We ran HSE06-D3(BJ)//r²SCAN+rVV10 on a neutral Si atom on Ge's site in chlorine-covered germanium (110) surface (slab model with a 1.36 nm² lateral cell) (remark: r2SCAN+rVV10 missed its lab check; includes the strain of a crowded layer) and found that its segregation energy from the sixth atomic layer to the top atomic layer (negative if favourable) is -0.44 eV, its segregation energy from the sixth atomic layer to the second atomic layer (negative if favourable) is -0.01 eV, its segregation energy from the sixth atomic layer to the third atomic layer (negative if favourable) is -0.01 eV and its segregation energy from the sixth atomic layer to the fourth atomic layer (negative if favourable) is 0.00 eV.